First-principles data

- monoclinic CoMo₄Ti [C2/m]: EAM (force field) (remark: without LO-TO splitting) highest zone-center phonon frequency 300 cm-1
- CuAgP2N4 [I-4]: r2SCAN calculated smallest direct gap 2.400 eV
- MgZnAl4Se8 [R3m]: MACE-MPA-0 (machine-learned potential) elastic constant C44 18.07 GPa, Poisson's ratio (Hill average) 0.348, longitudinal speed of sound in a polycrystal 4.643 km/s, transverse speed of sound in a polycrystal 2.241 km/s, elastic Debye temperature 266.2 K
- rhombohedral ordered Hg₀.₅Mg₀.₅Se [R3m]: r2SCAN density 5.703 g/cm³, mean distance to the nearest neighbour 2.603 Å, lattice constant a 4.303 Å, lattice constant c 20.86 Å, mean distance from the Se site to its 4 nearest neighbours 2.628 Å
- trigonal CdMg₂S₂Te [P3m1]: SevenNet-0 (machine-learned potential) elastic constant C44 18.11 GPa, Poisson's ratio (Hill average) 0.363, longitudinal speed of sound in a polycrystal 4.282 km/s, transverse speed of sound in a polycrystal 1.985 km/s, elastic Debye temperature 239.3 K
- tetragonal BaGa₆Ru [P4/mmm]: SevenNet-0 (machine-learned potential) shear modulus (Hill average) 13.05 GPa, Young's modulus (Hill average) 36.59 GPa, elastic constant C11 84.32 GPa, elastic constant C12 46.99 GPa, elastic constant C13 52.32 GPa, elastic constant C33 88.83 GPa
- trigonal AlGa₂N₂P [P3m1], at 20 gigapascals: rMS-RPBEl density of states within about 0.2 eV of the Fermi level 0.099 states/eV per atom
- Au2CdGeS4 [Pmn21], +0.8% biaxial strain in the (100) plane: r2SCAN longest distance from Cd to its first shell of neighbours 2.998 Å, strain normal to the (100) plane -0.519 %
- hexagonal B₂Co₃Dy [P6/mmm]: PET-OMat-S (machine-learned potential) formation energy -0.5 eV/atom
- SbGaCl6 [C2]: GW (G0W0 from HSE06) calculated smallest direct gap 5.205 eV, median energy of the optical transitions 9.165 eV
- CoFeIP, nanosheet: rSCAN (remark: doubtful) density of states within about 0.2 eV of the Fermi level 0.571 states/eV per atom
- Sc5Sb4S [Immm], -1.6% uniaxial strain along [010]: r2SCAN longest distance from Sb to its first shell of neighbours 2.952 Å, mean transverse strain 0.211 %
- CrMnAl2 [P4/mmm]: HSE06 (remark: doubtful) bulk modulus 40 GPa
- TbPtBi [F-43m], on the lattice of TbPtSb: r2SCAN calculated band gap 0.0 eV
- orthorhombic Pb₃Si₃Sn₂ [Amm2]: r2SCAN formation energy 0.3 eV/atom
- orthorhombic Ge₂IrY [Cmcm], at 3 gigapascals: HSE06 density of states within about 0.2 eV of the Fermi level 0.338 states/eV per atom
- triclinic Br₂Cu₂I₂Zn [P1]: RS-DDH calculated band gap 3.3 eV
- monoclinic Co₃Fe₂Pt₄ [C2/m]: PBEsol density of states within about 0.2 eV of the Fermi level 0.923 states/eV per atom, spin polarisation near the Fermi level -49.87 %, largest spin moment on one atom 2.928 μB
- rhombohedral AuCl₃Mg [R3̄]: r2SCAN (remark: doubtful: it relaxed to a cell whose proportions differ from the given one's by over 8%) formation energy -1.3 eV/atom
- trigonal Mo₂O₈Zr [P3̄m1], uniaxial [112̄0] strain of +2%: r²SCAN+rVV10 (remark: doubtful: the cells may differ in a second way, such as a distortion that only some of them made, so their differences needn't come from the stated change) mean electron effective mass 1.01 m_e
- trigonal Co₅NiPd₄ [P3m1]: r2SCAN net magnetic moment 1.2 μB/atom
- monoclinic Au₃CuO₈Rb₄ [Cm], at 2 gigapascals: HSE06 longest distance from Rb to its first shell of neighbours 3.021 Å, change in volume -8.143 %
- Zr2RuGe2 [P4/mbm]: PET-OMat-S (machine-learned potential) volume 18 Å³/atom
- Ag3InP2O8 [C2/m]: HSE06 lattice constant a 8.761 Å, lattice constant b 5.550 Å, lattice constant c 7.397 Å, density 5.819 g/cm³, mean distance to the nearest neighbour 1.734 Å, β of the conventional cell 94.41 °